Q: What does r2SCAN+rVV10 give for hexagonal Tl$_{2}$TiW$_{2}$Se$_{6}$ [P-62m]?
A: The magnetic moment is 0.00 μ_B/atom.

Task: estimate the r²SCAN result for rhombohedral Sc$_{7}$O$_{6}$N [R-3].
Answer: magnetic moment 0.00 μ_B/atom

Q: What does HSE give for monoclinic NbSbO$_{5}$ [C2]?
A: The magnetic moment is 0.00 μ_B/atom.

Q: What does r²SCAN give for tetragonal BaPb$_{3}$Fe$_{2}$Nb$_{2}$O$_{12}$ [P4$_{2}$nm]?
A: The magnetic moment is 0.00 μ_B/atom.

Q: What does r2SCANh give for rhombohedral SnGe$_{3}$S$_{4}$ [R3]?
A: The magnetic moment is 0.00 μ_B/atom.

Q: What does r²SCAN give for orthorhombic Cu$_{3}$NiPd$_{2}$O$_{6}$ [Pmna]?
A: The magnetic moment is 0.00 μ_B/atom.

Task: estimate the r²SCAN result for orthorhombic Hf$_{3}$ZrTa$_{8}$Sb$_{3}$As [Pmm2].
Answer: magnetic moment 0.00 μ_B/atom

Task: estimate the vdW-DF-cx result for LiTlS [R-3m].
Answer: magnetic moment 0.00 μ_B/atom